Simulation summary

* TiCoNiCu (Pmmm): GGA-PBEsol lowest ω_opt(Γ) (< 0 if imaginary) 190.5 cm-1
* marcasite FeTe2 (Pnnm): GGA-PBEsol lowest ω_opt(Γ) (< 0 if imaginary) 114.8 cm-1
* Re3PtS4Te4 (R3m, No. 160): MACE-MPA-0 (machine-learned potential) lowest ω_opt(Γ) (< 0 if imaginary) 55.90 cm-1
* LiCa2RuO6 (I4/m, No. 87): GGA-PBEsol lowest ω_opt(Γ) (< 0 if imaginary) -78.90 cm-1